PBEsol predicts that Ga2TaSbO8 (Cmmm, #65) (at p = 6 GPa) has a B0 of 238 GPa.